DFT results

1. Ca₅PbTe₆ [No. 12]: r²SCAN+rVV10 mean atoms-in-molecules (AIM) basin volume for Ca 14.9 Å3, mean atoms-in-molecules (AIM) basin volume for Pb 26.5 Å3, mean atoms-in-molecules (AIM) basin volume for Te 48.1 Å3
2. Ni₇As₂Te [No. 139]: r2SCAN mean atoms-in-molecules (AIM) basin volume for Ni 11.6 Å3, mean atoms-in-molecules (AIM) basin volume for As 15.2 Å3, mean atoms-in-molecules (AIM) basin volume for Te 18.5 Å3
3. PbMgI₄ [No. 12]: r²SCAN+rVV10 mean atoms-in-molecules (AIM) basin volume for Pb 26.4 Å3, mean atoms-in-molecules (AIM) basin volume for Mg 6.8 Å3, mean atoms-in-molecules (AIM) basin volume for I 49.4 Å3
4. C10H13N5O4 [P21]: r²SCAN+rVV10 mean atoms-in-molecules (AIM) basin volume for C 6.9 Å3, mean atoms-in-molecules (AIM) basin volume for H 4.7 Å3, mean atoms-in-molecules (AIM) basin volume for O 15.6 Å3, mean atoms-in-molecules (AIM) basin volume for N 15.4 Å3
5. LaMnB₄ [No. 55]: r2SCAN mean atoms-in-molecules (AIM) basin volume for La 17.6 Å3, mean atoms-in-molecules (AIM) basin volume for Mn 10.4 Å3, mean atoms-in-molecules (AIM) basin volume for B 9.5 Å3
6. KFeHfS₃ [No. 11]: r2SCAN mean atoms-in-molecules (AIM) basin volume for K 20.7 Å3, mean atoms-in-molecules (AIM) basin volume for Fe 12.2 Å3, mean atoms-in-molecules (AIM) basin volume for Hf 12.5 Å3, mean atoms-in-molecules (AIM) basin volume for S 28.3 Å3
7. CoSi [No. 14]: r2SCAN mean atoms-in-molecules (AIM) basin volume for Co 11.1 Å3, mean atoms-in-molecules (AIM) basin volume for Si 10.0 Å3
8. HfTi3C4 [Pm-3m]: r2SCAN mean atoms-in-molecules (AIM) basin volume for Hf 10.3 Å3, mean atoms-in-molecules (AIM) basin volume for Ti 8.1 Å3, mean atoms-in-molecules (AIM) basin volume for C 12.9 Å3
9. Ba₃Zn₄Sn₂ [No. 12]: r2SCAN mean atoms-in-molecules (AIM) basin volume for Ba 30.1 Å3, mean atoms-in-molecules (AIM) basin volume for Zn 26.5 Å3, mean atoms-in-molecules (AIM) basin volume for Sn 40.2 Å3
10. Ca₂Co(CN)₂ [No. 72]: r2SCAN mean atoms-in-molecules (AIM) basin volume for Ca 12.2 Å3, mean atoms-in-molecules (AIM) basin volume for Co 12.4 Å3, mean atoms-in-molecules (AIM) basin volume for C 9.9 Å3, mean atoms-in-molecules (AIM) basin volume for N 15.4 Å3
11. Sr3Zn4Sn4 [Immm]: r2SCAN mean atoms-in-molecules (AIM) basin volume for Sr 21.0 Å3, mean atoms-in-molecules (AIM) basin volume for Zn 22.0 Å3, mean atoms-in-molecules (AIM) basin volume for Sn 35.0 Å3
12. YAl₂Ge [No. 123]: r2SCAN mean atoms-in-molecules (AIM) basin volume for Y 15.2 Å3, mean atoms-in-molecules (AIM) basin volume for Al 19.0 Å3, mean atoms-in-molecules (AIM) basin volume for Ge 24.4 Å3
13. YRhBN [No. 129]: r2SCAN mean atoms-in-molecules (AIM) basin volume for Y 13.5 Å3, mean atoms-in-molecules (AIM) basin volume for Rh 16.0 Å3, mean atoms-in-molecules (AIM) basin volume for B 5.5 Å3, mean atoms-in-molecules (AIM) basin volume for N 15.7 Å3
14. LaBi₃Te₆ [No. 11]: r²SCAN+rVV10 mean atoms-in-molecules (AIM) basin volume for La 23.4 Å3, mean atoms-in-molecules (AIM) basin volume for Bi 27.6 Å3, mean atoms-in-molecules (AIM) basin volume for Te 41.7 Å3
15. BaMnH₂Cl₈ [No. 12]: r²SCAN+U+rVV10 mean atoms-in-molecules (AIM) basin volume for Ba 28.4 Å3, mean atoms-in-molecules (AIM) basin volume for Mn 8.3 Å3, mean atoms-in-molecules (AIM) basin volume for H 2.7 Å3, mean atoms-in-molecules (AIM) basin volume for Cl 28.9 Å3
16. Pd4Cu3Sb [Pmma]: r2SCAN mean atoms-in-molecules (AIM) basin volume for Pd 16.0 Å3, mean atoms-in-molecules (AIM) basin volume for Cu 11.5 Å3, mean atoms-in-molecules (AIM) basin volume for Sb 16.3 Å3
17. La₅InS₄ [No. 87]: r²SCAN+rVV10 mean atoms-in-molecules (AIM) basin volume for La 23.4 Å3, mean atoms-in-molecules (AIM) basin volume for In 38.5 Å3, mean atoms-in-molecules (AIM) basin volume for S 29.1 Å3
18. Cs₁₀Po₄Se [No. 87]: r²SCAN+rVV10 mean atoms-in-molecules (AIM) basin volume for Cs 44.1 Å3, mean atoms-in-molecules (AIM) basin volume for Po 72.0 Å3, mean atoms-in-molecules (AIM) basin volume for Se 53.5 Å3
19. CoNiCu [P4/nmm]: r2SCAN mean atoms-in-molecules (AIM) basin volume for Co 10.6 Å3, mean atoms-in-molecules (AIM) basin volume for Ni 11.0 Å3, mean atoms-in-molecules (AIM) basin volume for Cu 11.1 Å3
20. UCuAsN [No. 129]: r2SCAN mean atoms-in-molecules (AIM) basin volume for U 17.3 Å3, mean atoms-in-molecules (AIM) basin volume for Cu 12.7 Å3, mean atoms-in-molecules (AIM) basin volume for As 20.7 Å3, mean atoms-in-molecules (AIM) basin volume for N 10.8 Å3
21. Fe₂Mo₃O₁₂ [No. 2]: r²SCAN+U mean atoms-in-molecules (AIM) basin volume for Fe 7.6 Å3, mean atoms-in-molecules (AIM) basin volume for Mo 10.4 Å3, mean atoms-in-molecules (AIM) basin volume for O 16.0 Å3
22. KGdNb₆Cl₁₈ [No. 146]: r²SCAN+rVV10 mean atoms-in-molecules (AIM) basin volume for K 22.3 Å3, mean atoms-in-molecules (AIM) basin volume for Gd 16.3 Å3, mean atoms-in-molecules (AIM) basin volume for Nb 13.7 Å3, mean atoms-in-molecules (AIM) basin volume for Cl 27.3 Å3
23. Cr₄GaAlC₂ [No. 187]: r2SCAN mean atoms-in-molecules (AIM) basin volume for Cr 10.4 Å3, mean atoms-in-molecules (AIM) basin volume for Ga 16.1 Å3, mean atoms-in-molecules (AIM) basin volume for Al 13.6 Å3, mean atoms-in-molecules (AIM) basin volume for C 9.6 Å3
24. Ba₂AuSe [No. 63]: r²SCAN+rVV10 mean atoms-in-molecules (AIM) basin volume for Ba 29.4 Å3, mean atoms-in-molecules (AIM) basin volume for Au 38.0 Å3, mean atoms-in-molecules (AIM) basin volume for Se 42.6 Å3